crystal  case  functional  remark  result
C dangling bond (backed by three Si, a C adatom over a second-layer C) with added OH near the interface of SiO2 on the polar faces of 4H-SiC  0.4 Å into the amorphous SiO2 from interface 1, the Si face, (0001), of 4H-SiC against SiO2  HISS  one site in one model; the site was built around H, so may be tight; a lower structure may be missing; its depth differs with its charge; not checked against measurements  binding energy (positive if bound) relative to a free OH radical (charge 0 before and after) 4.14 eV; binding energy (positive if bound) relative to a free OH radical (Fermi level at mid-gap of 4H-SiC) 3.14 eV; binding energy (positive if bound) relative to a free OH radical (Fermi level at the CBM of 4H-SiC) 4.14 eV
IrAl(001)/PbZr₀.₅Ti₀.₅O₃(001)/IrAl(001) capacitor (P4mm film, Ir-terminated electrodes) under short-circuit boundary conditions  16 cation planes thick, ending in (Zr,Ti)O2 below and PbO above, ordered alloy, CsCl-type IrAl strained to fit the film, abrupt single-domain model, polarized toward the top interface, at the interface that the polarization points away from  r²SCAN+rVV10  not checked against measurements; the electrode is strained by up to 5.7%  distance from the film's outermost cations to the electrode's first plane 2.39 Å; buckling of the electrode's first plane 0.01 Å; Bader charge of the nearer half of the electrode 2.51 e/nm²; mean Bader charge of the film's outermost O -1.17 e; greatest height of the film's O beyond its outermost cations 0.34 Å
O-atom transfer RhH(PF₃)₃(g) + N₂O(g) → RhH(O)(PF₃)₃(g) + N₂(g)  -  transition-state theory with Eckart tunneling on PBE0-D3(BJ)//ωB97X-D3(BJ)  the same calculation in ωB97M-V missed its lab check on rates; needs a change of spin, so may be far slower; a far lower saddle may exist  log10 of the rate constant in cm³ molecule⁻¹ s⁻¹ (100 °C, singlet path, high-pressure limit) -39.8; log10 of the rate constant in cm³ molecule⁻¹ s⁻¹ (200 °C, singlet path, high-pressure limit) -34.2; log10 of the rate constant in cm³ molecule⁻¹ s⁻¹ (300 °C, singlet path, high-pressure limit) -30.4; log10 of the rate constant in cm³ molecule⁻¹ s⁻¹ (400 °C, singlet path, high-pressure limit) -27.8
amorphous In-Ga-Zn oxide (In:Ga:Zn = 5:1:3)  O atom (bonded to 2 In and 2 Zn; 2.51 Å from the defect) at an O vacancy with one H 2.4 Å away (charge -1; as H on metal; the missing O was bonded to 2 In, 1 Ga and 1 Zn; the metals nearest to the vacant site are In at 1.5 Å, In at 1.8 Å, Zn at 2.6 Å, Ga at 2.9 Å and Zn at 3.7 Å)  LAK on r²SCAN geometries  such values missed their lab check; a learned potential made the glass; it may ionize in a larger cell; metals trap two of the electrons, and in HSE06 such forms are almost never as stable as charge +1  quadrupole coupling C_Q of ¹⁷O 1.93 MHz